compound	symmetry	functional	cell volume per atom [Å^3/atom]
BaCuSeF	P4/nmm	DFT (LDA)	19